Calculated properties

According to DFT (r2SCAN), V_O + 2 N (replacing 2 O beside the vacancy) near the a-InGaZnO4/a-SiO2 interface (model no. 2) (distance from interface 1 into the amorphous InGaZnO4: 1.2 Å) (remark: one site in one model; one charge is only metastable; the glass itself may hold the carrier; includes a wider rearrangement of the stack; the same calculation in HSE06 missed its lab check) has a transition level above valence band of amorphous InGaZnO4 (+3/+1) of -0.27 eV and a transition level above valence band of amorphous InGaZnO4 (+2/+1) of -0.87 eV.